| formula | space group | functional | remark | energy of mixing from Fe4CoPd2Ni and Mn4CoPd2Ni in the I4/mmm structure [meV/atom] |
|---|---|---|---|---|
| monoclinic NiPd₂CoFe₃Mn | #12 | MACE-MPA-0 (machine-learned potential) | doubtful: the cell and its end members may not have kept one structure | 16.90 |
| monoclinic NiPd₂CoFeMn₃ | #12 | BEEF-vdW | doubtful: it includes the strain energy of another functional's geometry | 29.50 |